One He atom in amorphous Si<sub>40</sub>O<sub>70</sub> (SiOₓ, x = 1.75) (at one cell's bottleneck, in a ring of 8 Si and 8 O atoms, centred 2.39 Å from the nearest atom of the undisturbed glass, closest contact He to O 2.48 Å, at the transition state) was studied in r2SCAN+rVV10 (remark: the glass is a bond-switching model), where its harmonic vibrational frequency of the guest's highest mode with the glass atoms frozen equals 310 cm^-1 and its 2nd largest harmonic wavenumber of the guest species with the host immobilized equals 180 cm^-1. One triplet O2 molecule in SnO<sub>2</sub> in the amorphous state (at one cell's bottleneck, in a ring of 5 Sn and 5 O atoms, centred 1.66 Å from the nearest atom of the undisturbed glass, closest contact O to O 2.20 Å, at the transition state) was studied in r2SCAN+rVV10 (remark: a learned potential made the glass; bonds of the glass change; the search can miss sites where the gas takes an electron or reacts; one of the path's saddles is unconfirmed, so the barrier may be too low), where its harmonic vibrational frequency of the guest's highest mode with the glass atoms frozen equals 1370 cm^-1, its 2nd largest harmonic wavenumber of the guest species with the host immobilized equals 350 cm^-1, its 3rd largest harmonic wavenumber of the guest species with the host immobilized equals 290 cm^-1, its rigid-host harmonic frequency ω of guest mode 4 (in descending order of frequency) equals 240 cm^-1 and its rigid-host harmonic frequency ω of guest mode 5 (in descending order of frequency) equals 130 cm^-1. One H2 molecule in GeSe in the amorphous state (at rest in the lowest-energy site of one cell, centered 3.35 Å from the nearest atom of the pristine glass, shortest contact H–Se 3.09 Å) was studied in r2SCAN+rVV10 (remark: a learned potential made the glass), where its harmonic vibrational frequency of the guest's highest mode with the glass atoms frozen equals 4330 cm^-1, its 2nd largest harmonic wavenumber of the guest species with the host immobilized equals 240 cm^-1, its 3rd largest harmonic wavenumber of the guest species with the host immobilized equals 190 cm^-1 and its rigid-host harmonic frequency ω of guest mode 4 (in descending order of frequency) equals 140 cm^-1. One H2 molecule in ZrSiO<sub>4</sub> in the amorphous state (at one cell's bottleneck, in a ring of 3 Zr, 2 Si and 5 O atoms, centred 1.6 Å from the nearest atom of the undisturbed glass, closest contact H to O 1.98 Å, at the transition state) was studied in r2SCAN+rVV10 (remark: a learned potential made the glass; bonds of the glass change), where its harmonic vibrational frequency of the guest's highest mode with the glass atoms frozen equals 4460 cm^-1, its 2nd largest harmonic wavenumber of the guest species with the host immobilized equals 880 cm^-1, its 3rd largest harmonic wavenumber of the guest species with the host immobilized equals 800 cm^-1, its rigid-host harmonic frequency ω of guest mode 4 (in descending order of frequency) equals 610 cm^-1 and its rigid-host harmonic frequency ω of guest mode 5 (in descending order of frequency) equals 260 cm^-1. One CH4 molecule in GeSe<sub>2</sub> in the amorphous state (transition state with closest guest–host pair H···Se at 2.51 Å, in one cell's bottleneck centred 2.5 Å from the nearest atom of the glass without the guest) was studied in r2SCAN+rVV10 (remark: a learned potential made the glass), where its rigid-host harmonic frequency ω of guest mode 13 (in descending order of frequency) equals 240 cm^-1 and its rigid-host harmonic frequency ω of guest mode 14 (in descending order of frequency) equals 200 cm^-1. Within r2SCAN+rVV10, one CH4 molecule in TiSi<sub>2</sub>O<sub>6</sub> in the amorphous state (at rest in the lowest-energy site of one cell, centered 3.2 Å from the nearest atom of the pristine glass, shortest contact H–O 2.72 Å) (remark: a learned potential made the glass) is found to have a rigid-host harmonic frequency ω of guest mode 13 (in descending order of frequency) of 110 cm^-1, a rigid-host harmonic frequency ω of guest mode 14 (in descending order of frequency) of 100 cm^-1 and a rigid-host harmonic frequency ω of guest mode 15 (in descending order of frequency) of 70 cm^-1. One triplet O2 molecule in HfAl<sub>2</sub>O<sub>5</sub> in the amorphous state (static geometry at the minimum-energy site of one simulation cell, centre 2.04 Å from the closest atom of the guest-free glass, closest contact O···O = 2.21 Å) was studied in r2SCAN+rVV10 (remark: a learned potential made the glass; bonds of the glass change; the search can miss sites where the gas takes an electron or reacts; the gas is partly an ion, which semilocal DFT favours; some of the gas's spin passes to the glass), where its harmonic vibrational frequency of the guest's highest mode with the glass atoms frozen equals 1410 cm^-1, its 2nd largest harmonic wavenumber of the guest species with the host immobilized equals 370 cm^-1, its 3rd largest harmonic wavenumber of the guest species with the host immobilized equals 310 cm^-1, its rigid-host harmonic frequency ω of guest mode 4 (in descending order of frequency) equals 250 cm^-1, its rigid-host harmonic frequency ω of guest mode 5 (in descending order of frequency) equals 240 cm^-1 and its rigid-host harmonic frequency ω of guest mode 6 (in descending order of frequency) equals 180 cm^-1. Within r2SCAN+rVV10, one Ar atom in Hf<sub>2</sub>Si<sub>2</sub>O<sub>5</sub>N<sub>2</sub> in the amorphous state (transition state with closest guest–host pair Ar···O at 2.51 Å, in one cell's bottleneck centred 1.04 Å from the nearest atom of the glass without the guest) (remark: a learned potential made the glass; bonds of the glass change; what the saddle joins is unconfirmed; the top is approximate, as no saddle converged) is found to have a harmonic vibrational frequency of the guest's highest mode with the glass atoms frozen of 310 cm^-1 and a 2nd largest harmonic wavenumber of the guest species with the host immobilized of 260 cm^-1.